formula  symmetry  case  theory  remark  isotropic ²⁷Al hyperfine coupling a [MHz]  axial ²⁷Al hyperfine coupling b (A∥ = a + 2b) [MHz]
α-Al$_{2}$O$_{3}$  R$\bar{3}$c  Ge-for-Al substitution complexed with a Ga-for-Al substitution, charge 0, spin 1/2, about C3 symmetry, nucleus: Al with 6 O at 1.84 to 1.98 Å, 2.85 Å from the atom with the most spin, mean of 3 alike  PBEsol on HSE06 geometries  this charge is never the stable one; the isotropic part lacks core polarization  -3.68  0.43
w-AlN  -  Zn-for-Al substitution complexed with a Ca-for-Al substitution, charge 0, spin 1, about C1 symmetry, nucleus: Al with 4 N at 1.86 to 1.90 Å, 1.9 Å from the atom with the most spin, the higher in isotropic coupling's size of 2 such  DD-PBE0 on HSE06 geometries  the isotropic part lacks core polarization  -13.7  0.38